We ran r²SCAN on the (0001) hexagonal ScMn₆Ge₆ surface (P6/mmm, #191) and found that its vacuum work function is 5.02 eV.
When chalcopyrite CuAlS₂ is calculated with r²SCAN, the maximum directional lattice thermal conductivity at 300 K from the Boltzmann transport equation with r2SCAN is 7.07 W/m-K.
We ran r²SCAN on monoclinic Tl₂HfTe₃ (P2₁/m, #11) (temperature: 600, carriers: electrons, doping: 19) and found that its ratio of the maximum n-type power factor along the best axis to the worst-axis power factor at the same carrier concentration (AMSET, 600 K) is 501.7, its zT_max (n-type, 600 K, assumed κ_lat) is 0.25, its conduction-band deformation potential is 1.1 eV and its ε∞ (AMSET input) is 13.0.
When orthorhombic SrB₂O₄ (Pbcn, #60) is calculated with Boltzmann equation in r2SCAN, the off-diagonal fraction κOD/κL at 300 K (BTE, r2SCAN) is 6.91 %, the ratio of κL in the most conductive direction to that in the least conductive at 300 K (Boltzmann transport, r²SCAN) is 4.20, the minimum over directions of the lattice thermal conductivity κl at 300 K from r2SCAN Boltzmann transport is 2.19 W/m-K, the mean relative phonon linewidth at 300 K (BTE, r2SCAN) is 4.24 % and the κl,avg (300 K, phonon BTE, r2SCAN) is 4.55 W/m-K.
When LuAP (LuAlO₃) (temperature: 300, mass of: Lu, mass: 88.9) is calculated with Boltzmann equation in r2SCAN, with Lu's mass set to 88.9, the off-diagonal share of the phonon thermal conductivity at 300 K from r2SCAN Boltzmann transport with one atomic species assigned a different mass is 4.73 %, the r2SCAN BTE 4ph share of heat-carrying phonon scattering at T = 300 K with mass substitution on one element is 3.9 %, the phonon mean free path at 50% cumulative lattice thermal conductivity at 300 K (BTE, r2SCAN, one element's mass changed) is 74.3 nm, the BTE-calculated LTC along the a axis at 300 K using r2SCAN with one element assigned a different mass is 10.74 W/m-K, the κl,b (300 K, BTE, r2SCAN, mass substitution on one element) is 12.22 W/m-K and the κL along c at 300 K (r2SCAN BTE, mass of one atomic species changed) is 11.95 W/m-K.
We ran the Boltzmann equation for a metal (r2SCAN, scaled by Ziman's formula, with PBEsol's spin-orbit correction) on cubic ordered Mg₀.₅Hg₀.₅ (Pm-3m, #221) and found that its r2SCAN Ziman electron-phonon resistivity at 77 K, SOC-corrected where applicable is 2.23 μΩ cm.
When tetragonal Hf₃GeO₈ (I-42m, #121) is calculated with DD-RSH-CAM with spin-orbit coupling, the calculated minimum direct energy gap less the fundamental gap with the dielectric-dependent range-separated hybrid DD-RSH-CAM is 0.15 eV.
We ran r²SCAN on hexagonal InGaO3 (P63/mmc) and found that its maximum directional lattice thermal conductivity at 300 K from the Boltzmann transport equation with r2SCAN is 23.91 W/m-K.
When rhombohedral TlCr₂Te₄ (R-3m, #166) is calculated with r2SCAN+rVV10, the ΔEf is -0.40 eV per atom.
When MgCo2 (Fd-3m) is calculated with r²SCAN, the ΔEf is 0.02 eV per atom.
We ran r²SCAN on trigonal Ag₂GaAlO₄ (P-3m1, #164) and found that its total magnetic moment per atom is 0.00 μB per atom.
We ran derived from displacements and Berry phases for the dielectric response (r2SCAN+U) on orthorhombic CrVO₄ (Cmcm, #63) and found that its frequency of the softest polar mode is 234 1/cm.
We ran the Boltzmann equation for a metal (on r2SCAN's electron-phonon coupling, with PBEsol's spin-orbit correction) on NaHf3Te6 (P-3m1) and found that its r2SCAN electron mean free path at 300 K, including any spin-orbit correction is 3.0 nm, its ρph(300 K) from r2SCAN with any SOC correction is 143.55 μΩ cm, its ρ(300 K) for 8 nm × 8 nm wire (r2SCAN, SOC-corrected where applicable) is 115.8 μΩ cm, its electron Drude lifetime τD at T = 300 K from r2SCAN, with spin–orbit correction if any is 5.9 fs, its ratio of the resistivity along the least conductive direction to that along the most conductive is 109.92 and its smallest principal value of the phonon-limited resistivity tensor at 300 K is 96.13 μΩ cm.
When CaAl2Sb2O7 (R-3) (temperature: 300) is calculated with Boltzmann equation in PBEsol, the mean κL at 300 K (BTE, PBEsol) is 3.72 W/m-K, the lattice thermal conductivity along the least conductive direction at 300 K (BTE, PBEsol) is 2.57 W/m-K, the ratio of κph in the most conductive direction to that in the least conductive (300 K, Boltzmann equation, PBEsol) is 1.67, the phonon ⟨Γ/ω⟩ at 300 K (PBEsol, BTE) is 2.20 % and the κC/(κP + κC) at T = 300 K (PBEsol phonon BTE) is 5.68 %.
When Heusler Cu2HfAl (Fm-3m) is calculated with the Boltzmann equation for a metal (r2SCAN, scaled by Ziman's formula, with PBEsol's spin-orbit correction), the resistivity due to phonon scattering at 77 K, calculated with Ziman's formula is 2.48 μΩ cm.
When hexagonal Y₃IrAl₃Ge₂ (P-62m, #189) is calculated with r²SCAN, the shear modulus μ is 75 GPa and the Young's modulus (Y) is 180 GPa.
When orthorhombic Y₃PtO (Cmcm, #63) is calculated with Boltzmann equation in r2SCAN, the off-diagonal fraction κOD/κL at 300 K (BTE, r2SCAN) is 14.17 % and the mean relative phonon linewidth at 300 K (BTE, r2SCAN) is 4.98 %.
When Li3LuI6 (C2) is calculated with Boltzmann equation in r2SCAN, the mean fractional phonon linewidth ⟨Γ/ω⟩ at T = 300 K from r²SCAN is 31.9 %.
We ran Boltzmann equation in PBEsol on La3Ga5HfO14 (P321) (temperature: 300) and found that its mean κL at 300 K (BTE, PBEsol) is 1.21 W/m-K, its lattice thermal conductivity along the least conductive direction at 300 K (BTE, PBEsol) is 1.09 W/m-K, its ratio of κph in the most conductive direction to that in the least conductive (300 K, Boltzmann equation, PBEsol) is 1.34, its phonon ⟨Γ/ω⟩ at 300 K (PBEsol, BTE) is 4.58 % and its κC/(κP + κC) at T = 300 K (PBEsol phonon BTE) is 46.23 %.
When tetragonal Mn₂FeB₂ (P4/mbm, #127) is calculated with r²SCAN, the D_calc is 6.96 g/cm³, the energy relative to the most stable decomposition products is 37 meV per atom, the crystal binding energy relative to isolated atoms is 5.04 eV per atom and the density of states at the Fermi energy is 0.52 per eV per atom.
We ran optB86b-vdW on RhPd (R-3m) and found that its D_calc is 12.12 g/cm³, its energy relative to the most stable decomposition products is 33 meV per atom and its density of states at the Fermi energy is 1.88 per eV per atom.
We ran r²SCAN on Tb2Al3Ge4 (Cmce) and found that its ΔEf is -0.48 eV per atom.
We ran r²SCAN on orthorhombic LaPtAg (Cmcm, #63) and found that its calculated electronic band gap is 0.00 eV.
We ran r²SCAN on the (010) monoclinic Cu₂SiTe₃ surface (Cc, #9) and found that its E_vac − E_VBM is 4.64 eV.
When hexagonal Cs₃Mo₂Br₉ (P6₃/mmc, #194) is calculated with r2SCAN+U+rVV10 with independent particles and r2SCAN+U+rVV10's gap, at long wavelengths, the Δn(ω→0) in the IPA is 0.020 and the independent-particle refractive index in the long-wavelength limit is 1.97.
We ran r²SCAN on the (331) L21 Pd₂ZrAl surface and found that its vacuum work function is 4.18 eV.
We ran r²SCAN on the (11-1) monoclinic Bi₅Ti₂O₁₂ surface (C2/m, #12) and found that its E_surf is 0.45 J m-2.
When tetragonal LiMnTiO₄ (P4₃22, #95) is calculated with r2SCAN+U, the ΔEf is -2.64 eV per atom.
We ran r2SCAN with the coupling to phonons on monoclinic Sc₆SiS₅ (C2/m, #12) and found that its linear specific heat coefficient γel (r2SCAN, incl. any SOC correction) is 17.80 mJ/(mol K²).
In the lab, SrSiO3 (C2/c) shows a refractive index of 1.599 (at 589 nm, in the basal plane). We ran r2SCAN, of the electrons alone, at long wavelengths on α-SrSiO3 (C2/c) and found that its refractive index anisotropy (Δn) is 0.036 and its optical index n is 1.623.
When Sc2Mg2Ag (I4/mmm) is calculated with r²SCAN, the lowest principal value of ρe-ph at 300 K from r2SCAN with any correction for spin-orbit interaction is 27.31 μΩ cm.
When tetragonal KNb₇O₉ (P4/mmm, #123) is calculated with r²SCAN, the ρ(300 K) for 8 nm × 8 nm wire (r2SCAN, SOC-corrected where applicable) is 54.5 μΩ cm, the electron Drude lifetime τD at T = 300 K from r2SCAN, with spin–orbit correction if any is 12.5 fs, the r2SCAN Ziman electron-phonon resistivity at 77 K, SOC-corrected where applicable is 4.06 μΩ cm, the plasma energy ħω_p (r2SCAN) is 3.08 eV, the d ln ρe-ph/dT at T = 300 K (r2SCAN, SOC-corrected where applicable) is 0.407 % per K and the maximum-to-minimum directional resistivity ratio from r2SCAN with any spin-orbit coupling correction is 1.18.